We ran DFT (r2SCAN) on Be3CuPd5 in No. 107 and found that its E_f is -0.48 eV per atom.
We ran DFT (r2SCAN) on BaAc2O4 in I-42d and found that its E_f is -3.28 eV per atom.
We ran r²SCAN+rVV10 on černýite (CCdTS) and found that its E_f is -0.53 eV per atom.
When nitrosyl fluoride (NOF) in No. 19 is calculated with HSE06+D3, the E_f is -0.41 eV per atom.
When Cl6Ge3Te2 in No. 2 is calculated with r²SCAN+rVV10, the E_f is -0.77 eV per atom.
Measurements on AlAs (F-43m) find a formation enthalpy of -116.3 kJ/mol (zincblende, 300 K). We ran DFT (r2SCAN) on zinc-blende AlAs in F-43m and found that its E_f is -0.63 eV per atom.
When RbSbS2 in Cc is calculated with r²SCAN+rVV10, the E_f is -0.83 eV per atom.
We ran r²SCAN+U on CrF6Li3 in No. 146 and found that its E_f is -3.15 eV per atom.